formula; space group; functional; spin magnetisation [T]; observed
YFe5B2; Immm; r²SCAN + spin-orbit coupling; 1.31; -
antiperovskite Fe3SnN; -; r²SCAN + spin-orbit coupling; 1.26; -
Mn3Zr3S8; R-3m; r²SCAN + spin-orbit coupling; 0.14; -
L12 MnPt3; -; r²SCAN + spin-orbit coupling; 0.88; saturation magnetisation 0.5 T (AuCu3 type, 293 K)
ZnMnCr4Se8; F-43m; r²SCAN + spin-orbit coupling; 0.67; -
CuGaCr4Se8; F-43m; r²SCAN + spin-orbit coupling; 0.48; -
Zr3Mn2Ag; P4/mmm; r²SCAN + spin-orbit coupling; 0.49; -
MgFePdPt; F-43m; r²SCAN + spin-orbit coupling; 0.74; -
NaLaEuF6; P3; r²SCAN + spin-orbit coupling; 0.64; -
Mn2NiSi; I-4m2; r²SCAN + spin-orbit coupling; 0.08; -
ScMn2Ni9; P4/mmm; r²SCAN + spin-orbit coupling; 0.96; -
Ti2CrNi; P4/mmm; r²SCAN + spin-orbit coupling; 0.14; -
AgMnCr4S8; F-43m; r²SCAN + spin-orbit coupling; 0.72; -
Fr2KGdBr6; Fm-3m; r²SCAN + spin-orbit coupling; 0.20; -
WFe4Ir; F-43m; r²SCAN + spin-orbit coupling; 1.42; -
Na2CuHgF8; P-1; r²SCAN + spin-orbit coupling; 0.07; -
NbRhSb; F-43m; r²SCAN + spin-orbit coupling; 0.19; -
Ti4MnCo5; P4/mmm; r²SCAN + spin-orbit coupling; 0.70; -
LaFe10Si2; Immm; r²SCAN + spin-orbit coupling; 1.63; -
Co3NiN; Pm-3m; r²SCAN + spin-orbit coupling; 1.32; -
AgMn2Te4; Fd-3m; r²SCAN + spin-orbit coupling; 0.43; -
Zr5CoRu4; P4/mmm; r²SCAN + spin-orbit coupling; 0.09; -
Fe4NiPd3; C2/m; r²SCAN + spin-orbit coupling; 1.54; -
MgZr3Mn2; P4/mmm; r²SCAN + spin-orbit coupling; 0.49; -